Simulation summary

With PBE0-D3(BJ), we obtain for the gas-phase reaction LaF3 → LaF2 + F a La-F bond length to the leaving ligand in the reactant of 2.102 angstrom, a total Wiberg-Mayer bond order to the leaving ligand of 0.87, a relaxed force constant (1/compliance constant) of the scissile bond of 248 N/m, a q$_{Bader}$(leaving ligand) in the reactant of -0.76 e and a D$_e$ to unrelaxed fragments of 641 kJ mol⁻¹.